DFT results

formula, symmetry, case, method, remark, result
4H-SiC, P63mc, "Mg on Si's site next to interstitial F, on the hexagonal site of Si, net spin 1 μB at charge -2 and 0 μB at charge -3", DFT-HSE06, one charge is never the lowest (negative U); the pair isn't bound at some charges, mass-weighted displacement ΔQ between the charge states (-2/-3) 1.36 amu^½ Å; largest displacement of an atom between the charge states (-2/-3) 0.18 Å
zinc-blende SiGe, F-43m, "vacancy of Si next to interstitial H, an ordered alloy, net spin 1 μB at charge 0 and 2 μB at charge -1", HISS, the spin is unsure, mass-weighted displacement ΔQ between the charge states (0/-1) 3.82 amu^½ Å; largest displacement of an atom between the charge states (0/-1) 0.23 Å
quartz (silicon(IV) oxide), P3221, "carbon at the silicon position paired with a missing oxygen atom, net magnetization 0 μB (q = 0), 1 μB (q = -1), metastable geometry for q = -1", HISS, -, mass-weighted displacement ΔQ between the charge states (0/-1) 5.19 amu^½ Å; largest displacement of an atom between the charge states (0/-1) 0.58 Å
Si (elemental silicon), -, "gold on a lattice site paired with a carbon interstitial, spin magnetic moments of 1 and 0 μB in charge states 0 and -1, respectively", DD-r²SCAN, the spin is unsure; the same atoms are lower as another defect; may be a broken-symmetry spin state, mass-weighted displacement ΔQ between the charge states (0/-1) 1.23 amu^½ Å; largest displacement of an atom between the charge states (0/-1) 0.08 Å